Calculated properties

CdHgS₂ (space group #160)
functional: DFT-PBEsol
formation enthalpy: -0.43 eV atom⁻¹

3R-molybdenum disulfide
functional: GFN1-xTB (tight binding)
remark: doubtful: it relaxed to a cell whose proportions differ from the given one's by over 8%
Voigt–Reuss–Hill shear modulus: 26.11 GPa
VRH Young's modulus: 67.25 GPa
C11: 151.0 GPa
C12: 44.15 GPa
C13: 12.33 GPa
measured: MoS2 (phase not stated): Young's modulus 270 GPa (2D material)